Calculated properties

LAK on r2SCAN geometries gives an In atom (with a share of the trapped electrons; neighbours O at 2.05, 2.19 and 2.34 Å; nearest metal In at 2.97 Å; 2.4 Å from the defect) at interstitial H (charge -1; as a hydroxyl; nearest metals Zn at 2.2 Å, In at 2.4 Å, In at 2.5 Å, In at 2.7 Å and In at 3.1 Å) in In-Zn-O in the amorphous phase (In:Zn at. ratio 5:1) (remark: such values missed their lab check, which had only other elements; a learned potential made the glass; the structure isn't a minimum in HSE06; it may ionize in a larger cell; metals trap two of the electrons, and in HSE06 such forms are almost never as stable as charge +1; includes a lasting rearrangement of the glass) a C_Q (e²qQ/h) of ¹¹⁵In of -414 MHz and an EFG asymmetry parameter η of 0.48. LAK on r2SCAN geometries gives an In atom (bonded to 5 O; to 6 O without the defect; 3.43 Å from the defect) at an O vacancy (charge 0; the missing O was bonded to 3 In; nearest metals In at 1.9 Å, In at 2.0 Å, In at 2.5 Å, Zn at 3.0 Å and Zn at 3.1 Å) in amorphous In-Zn oxide (In:Zn = 2:1) (remark: such values missed their lab check, which had only other elements; a learned potential made the glass) a C_Q (e²qQ/h) of ¹¹⁵In of 231 MHz. DFT (r2SCAN) predicts that an In atom (bonded to 5 O and 1 H; to 5 O without the defect; 2.22 Å from the defect) at an O vacancy holding one H (charge -1; as H on metal; the missing O was bonded to 2 In, 1 Ga and 1 Zn; nearest metals Ga at 1.9 Å, Zn at 2.1 Å, In at 2.2 Å, In at 2.4 Å and In at 3.6 Å) in amorphous In-Ga-Zn oxide (In:Ga:Zn = 3:2:1) (remark: such values missed their lab check, which had only other elements; a learned potential made the glass; it may ionize in a larger cell; metals trap two of the electrons, and in HSE06 such forms are almost never as stable as charge +1) has a C_Q (e²qQ/h) of ¹¹⁵In of -288 MHz and an EFG asymmetry parameter η of 0.38. LAK on r2SCAN geometries predicts that an In atom (with a share of the trapped electrons; neighbours O at 2.09, 2.15, 2.21 and 2.22 Å; nearest metal Ga at 2.62 Å; 3.38 Å from the defect) at an O vacancy holding one H (charge -1; as H on metal; the missing O was bonded to 2 In and 1 Ga; nearest metals In at 1.9 Å, In at 2.0 Å, Ga at 2.8 Å, In at 3.4 Å and In at 3.4 Å) in amorphous In-Ga oxide (In:Ga = 2:1) (remark: such values missed their lab check, which had only other elements; a learned potential made the glass; it may ionize in a larger cell; metals trap two of the electrons, and in HSE06 such forms are almost never as stable as charge +1; includes a lasting rearrangement of the glass; the sign means little, as η is near 1) has a C_Q (e²qQ/h) of ¹¹⁵In of 221 MHz and an EFG asymmetry parameter η of 0.98. HSE06 on r2SCAN geometries gives an In atom (bonded to 5 O and 1 H; to 6 O without the defect; 1.99 Å from the defect) at an O vacancy holding two H (charge +2; as one H on metal and a hydroxyl; the missing O was bonded to 3 In; nearest metals In at 1.9 Å, In at 2.3 Å, In at 2.7 Å, Zn at 3.3 Å and Zn at 3.4 Å) in amorphous In-Zn oxide (In:Zn = 1:1) (remark: such values missed their lab check, which had only other elements; a learned potential made the glass; includes a lasting rearrangement of the glass; the sign means little, as η is near 1) a C_Q (e²qQ/h) of ¹¹⁵In of 121 MHz. HSE06 on r2SCAN geometries predicts that an In atom (neighbours O at 2.04, 2.12, 2.12, 2.19 and 2.19 Å; nearest metal Ga at 3.17 Å; 1.83 Å from the defect) at an O vacancy (charge +2; the missing O was bonded to 2 In and 2 Zn; nearest metals In at 1.8 Å, Zn at 2.0 Å, Zn at 2.3 Å, In at 3.0 Å and Ga at 3.3 Å) in amorphous In-Ga-Zn oxide (In:Ga:Zn = 2:3:1) (remark: such values missed their lab check, which had only other elements; a learned potential made the glass) has a C_Q (e²qQ/h) of ¹¹⁵In of 288 MHz and an EFG asymmetry parameter η of 0.67. DFT (r2SCAN) predicts that an In atom (bonded to 5 O; 3.17 Å from the defect) at an O vacancy holding one H (charge -1; as H on metal; the missing O was bonded to 2 In, 1 Ga and 1 Zn; nearest metals Zn at 2.0 Å, Ga at 2.1 Å, In at 2.3 Å, In at 2.5 Å and In at 3.2 Å) in amorphous indium gallium zinc oxide with an atomic ratio of In:Ga:Zn = 3:1:1 (remark: such values missed their lab check, which had only other elements; a learned potential made the glass; it may ionize in a larger cell; metals trap two of the electrons, and in HSE06 such forms are almost never as stable as charge +1) has a C_Q (e²qQ/h) of ¹¹⁵In of 268 MHz and an EFG asymmetry parameter η of 0.58. DFT (r2SCAN) predicts that an In atom (bonded to 5 O; 3.67 Å from the defect) at an O vacancy with one H 3.5 Å away (charge -1; as H on metal; the missing O was bonded to 3 In and 1 Zn; the metals nearest to the vacant site are In at 1.9 Å, In at 2.2 Å, In at 2.2 Å, In at 2.4 Å and Zn at 2.9 Å) in amorphous indium gallium zinc oxide with an atomic ratio of In:Ga:Zn = 4:2:3 (remark: such values missed their lab check, which had only other elements; a learned potential made the glass; it may ionize in a larger cell; metals trap two of the electrons, and in HSE06 such forms are almost never as stable as charge +1) has a C_Q (e²qQ/h) of ¹¹⁵In of -78 MHz and an EFG asymmetry parameter η of 0.06. DFT (r2SCAN) gives an In atom (bonded to 5 O; to 6 O without the defect; 2.76 Å from the defect) at an O vacancy holding one H (charge +1; as H on metal; the missing O was bonded to 4 In; nearest metals In at 2.1 Å, In at 2.2 Å, In at 2.3 Å, In at 2.8 Å and In at 3.8 Å) in amorphous indium gallium zinc oxide with an atomic ratio of In:Ga:Zn = 4:1:1 (remark: such values missed their lab check, which had only other elements; a learned potential made the glass) a C_Q (e²qQ/h) of ¹¹⁵In of -189 MHz and an EFG asymmetry parameter η of 0.67. LAK on r2SCAN geometries gives an In atom (bonded to 6 O; 3.62 Å from the defect) at interstitial H (charge +1; as a hydroxyl; nearest metals In at 2.7 Å, In at 2.7 Å, In at 2.7 Å, In at 3.2 Å and In at 3.2 Å) in amorphous In-Ga-Zn oxide (In:Ga:Zn = 10:1:1) (remark: such values missed their lab check, which had only other elements; a learned potential made the glass; the structure isn't a minimum in HSE06) a C_Q (e²qQ/h) of ¹¹⁵In of -164 MHz. HSE06 on r2SCAN geometries gives an In atom (bonded to 6 O at 2.12 to 2.26 Å) in In-Ga-O in the amorphous phase (In:Ga at. ratio 3:1) (quenched structure 8, no defects) (remark: such values missed their lab check, which had only other elements; a learned potential made the glass) a C_Q (e²qQ/h) of ¹¹⁵In of 162 MHz. DFT (r2SCAN) predicts that an In atom (bonded to 6 O at 2.07 to 2.39 Å) in amorphous In-Ga-Zn oxide (In:Ga:Zn = 1:1:2) (defect-free, quenched sample 7) (remark: such values missed their lab check, which had only other elements; a learned potential made the glass) has a C_Q (e²qQ/h) of ¹¹⁵In of -279 MHz and an EFG asymmetry parameter η of 0.82. DFT (r2SCAN) predicts that an In atom (bonded to 5 O; to 6 O without the defect; 3.42 Å from the defect) at interstitial H (charge +1; as a hydroxyl; nearest metals Ga at 2.3 Å, Ga at 2.4 Å, In at 2.8 Å, Ga at 3.0 Å and Ga at 3.0 Å) in In-Ga-O in the amorphous phase (In:Ga at. ratio 1:2) (remark: such values missed their lab check, which had only other elements; a learned potential made the glass) has a C_Q (e²qQ/h) of ¹¹⁵In of -238 MHz and an EFG asymmetry parameter η of 0.57. HSE06 on r2SCAN geometries predicts that an In atom (bonded to 6 O; to 5 O without the defect; 3.48 Å from the defect) at an O vacancy (charge +2; the missing O was bonded to 3 Ga; nearest metals Ga at 1.8 Å, Ga at 2.3 Å, Ga at 2.4 Å, Ga at 2.5 Å and In at 3.5 Å) in In-Ga-O in the amorphous phase (In:Ga at. ratio 1:5) (remark: such values missed their lab check, which had only other elements; a learned potential made the glass) has a C_Q (e²qQ/h) of ¹¹⁵In of 197 MHz. HSE06 on r2SCAN geometries gives an In atom (bonded to 5 O; to 6 O without the defect; 2.46 Å from the defect) at an O vacancy (charge +2; the missing O was bonded to 2 In and 2 Zn; nearest metals Zn at 1.9 Å, In at 1.9 Å, Zn at 2.0 Å, In at 2.5 Å and Zn at 3.0 Å) in In-Zn-O in the amorphous phase (In:Zn at. ratio 1:2) (remark: such values missed their lab check, which had only other elements; a learned potential made the glass) a C_Q (e²qQ/h) of ¹¹⁵In of -207 MHz. HSE06 on r2SCAN geometries predicts that an In atom (bonded to 6 O at 2.10 to 2.29 Å) (the lower in coupling of 2 such) in In2O3 in the amorphous phase (quenched structure 7, no defects) (remark: such values missed their lab check, which had only other elements; a learned potential made the glass) has a C_Q (e²qQ/h) of ¹¹⁵In of 98 MHz. DFT (r2SCAN) gives an In atom (bonded to 6 O at 2.12 to 2.32 Å) in amorphous indium gallium zinc oxide with an atomic ratio of In:Ga:Zn = 2:1:3 (quenched structure 7, no defects) (remark: such values missed their lab check, which had only other elements; a learned potential made the glass) a C_Q (e²qQ/h) of ¹¹⁵In of 82 MHz and an EFG asymmetry parameter η of 0.50. LAK on r2SCAN geometries predicts that an In atom (bonded to 5 O; to 6 O without the defect; 2.35 Å from the defect) at an O vacancy (charge +2; the missing O was bonded to 1 In, 2 Ga and 1 Zn; nearest metals Ga at 1.9 Å, Zn at 2.2 Å, In at 2.3 Å, Ga at 2.4 Å and Ga at 3.5 Å) in amorphous indium gallium zinc oxide with an atomic ratio of In:Ga:Zn = 1:4:1 (remark: such values missed their lab check, which had only other elements; a learned potential made the glass; includes a lasting rearrangement of the glass) has a C_Q (e²qQ/h) of ¹¹⁵In of 91 MHz. HSE06 on r2SCAN geometries gives an In atom (bonded to 6 O at 2.15 to 2.28 Å) in amorphous indium gallium zinc oxide with an atomic ratio of In:Ga:Zn = 5:1:3 (quenched structure 5, no defects) (remark: such values missed their lab check, which had only other elements; a learned potential made the glass; the sign means little, as η is near 1) a C_Q (e²qQ/h) of ¹¹⁵In of -75 MHz. LAK on r2SCAN geometries predicts that an In atom (with a share of the trapped electrons; neighbours O at 2.14, 2.16, 2.17 and 2.22 Å; nearest metal In at 2.93 Å; 1.98 Å from the defect) at an O vacancy (charge 0; the missing O was bonded to 2 In and 1 Zn; nearest metals In at 2.0 Å, In at 2.1 Å, Zn at 2.6 Å, Zn at 2.8 Å and Zn at 3.4 Å) in In-Zn-O in the amorphous phase (In:Zn at. ratio 1:3) (remark: such values missed their lab check, which had only other elements; a learned potential made the glass; it may ionize in a larger cell) has a C_Q (e²qQ/h) of ¹¹⁵In of 161 MHz and an EFG asymmetry parameter η of 0.60. DFT (r2SCAN) predicts that an In atom (bonded to 5 O; 3.53 Å from the defect) at an O vacancy holding two H (charge 0; as two H on metals; the missing O was bonded to 4 Zn; nearest metals Zn at 1.8 Å, Zn at 2.1 Å, Zn at 2.4 Å, Zn at 2.8 Å and Ga at 3.4 Å) in amorphous indium gallium zinc oxide with an atomic ratio of In:Ga:Zn = 1:3:6 (remark: such values missed their lab check, which had only other elements; a learned potential made the glass; the sign means little, as η is near 1) has a C_Q (e²qQ/h) of ¹¹⁵In of -183 MHz and an EFG asymmetry parameter η of 0.97. HSE06 on r2SCAN geometries gives an In atom (bonded to 5 O; 3.75 Å from the defect) at an O vacancy (charge 0; the missing O was bonded to 2 In and 2 Ga; nearest metals Ga at 1.3 Å, In at 1.9 Å, In at 2.2 Å, Ga at 2.6 Å and Ga at 3.6 Å) in In-Ga-O in the amorphous phase (In:Ga at. ratio 1:1) (remark: such values missed their lab check, which had only other elements; a learned potential made the glass) a C_Q (e²qQ/h) of ¹¹⁵In of 381 MHz. LAK on r2SCAN geometries gives an In atom (bonded to 6 O; 3.58 Å from the defect) at an O vacancy holding one H (charge -1; as H on metal; the missing O was bonded to 2 Ga and 2 Zn; nearest metals Ga at 1.6 Å, Zn at 1.7 Å, Zn at 2.0 Å, Ga at 2.5 Å and Zn at 3.4 Å) in amorphous phase of InGaZnO4 (3 K/ps quench) (remark: such values missed their lab check, which had only other elements; a learned potential made the glass; it may ionize in a larger cell; metals trap two of the electrons, and in HSE06 such forms are almost never as stable as charge +1) a C_Q (e²qQ/h) of ¹¹⁵In of 150 MHz. DFT (r2SCAN) gives an In atom (bonded to 6 O; 3.72 Å from the defect) at an O vacancy (charge +2; the missing O was bonded to 1 In and 3 Zn; nearest metals Zn at 2.2 Å, In at 2.3 Å, Zn at 2.3 Å, Zn at 2.9 Å and Zn at 3.7 Å) in amorphous In-Ga-Zn oxide (In:Ga:Zn = 5:1:6) (remark: such values missed their lab check, which had only other elements; a learned potential made the glass; includes a lasting rearrangement of the glass) a C_Q (e²qQ/h) of ¹¹⁵In of 195 MHz and an EFG asymmetry parameter η of 0.68.